DFT results

SevenNet-l3i5+D3(BJ) (machine-learned potential) gives Ga1 In1 O3 (R-3) (-2% (0001) biaxial strain) a strain energy per atom of 10.47 meV atom⁻¹ and a mean in-plane normal stress in the tension-positive convention of -7.498 GPa.